transition-state theory on ωB97M-V//r²SCAN+rVV10 run on F-terminated amorphous SiO2 (4.1 F nm⁻²), reaction F* + Hf(MeCp)2Me(OMe) → OMe* + Hf(MeCp)2MeF (Hf(MeCp)2Me(OMe) = methoxo(methyl)bis(methylcyclopentadienyl)hafnium), cell footprint 1.45 nm², gas pressure set to 10 Pa (remark: not checked against measurements; one patch of a glass that a learned potential made; the slab has a lower form) finished: log10(k_des/s⁻¹) of the gaseous product at 250 °C = 12.5
optB88-vdW//r²SCAN+rVV10 run on clean (0001) surface of ruthenium, tetrakis(dimethylamido)hafnium adsorbed on a full inhibitor layer of pentanenitrile (bound by BuCN → C5H8N* + ½ H2; 2.5 per nm²), less one molecule per cell,, supercell area of 1.57 nm² (remark: not checked against measurements) finished: molecular adsorption energy (negative if bound) = -1.90 eV
ωB97M-V//r²SCAN+rVV10 run on amorphous HfO2 with 6.7 OH per nm², (cyclopentadienyl)tris(dimethylamido)hafnium adsorbed on a full inhibitor layer of 1,2,4-triazole (bound by triazole + OH* → C2H2N3* + H2O; 4.2 per nm²), 1.19 nm² cell (remark: not checked against measurements; one patch of a glass that a learned potential made) finished: molecular adsorption energy (negative if bound) = -1.15 eV
r²SCAN+rVV10 run on TiN (100), bare, reaction [C3H5O]* + Ru(EtCp)2 → EtCp* + [C3H5O]Ru(EtCp)* (Ru(EtCp)2 = bis(ethylcyclopentadienyl)ruthenium) at a full inhibitor layer of acetone (bound by acetone → C3H5O* + ½ H2; 3.4 per nm²), supercell area of 1.78 nm² (remark: not checked against measurements; from a constrained structure, not a true saddle) finished: energy of the transition state with respect to the separated reactants = 4.31 eV, activation barrier from the adsorbed state = 5.01 eV